Task: estimate the DFT (r2SCAN) result for K$_3$NaGe$_2$Si$_2$ (Pnma, #62).
Answer: cohesive energy (E$_{coh}$) 2.77 eV/atom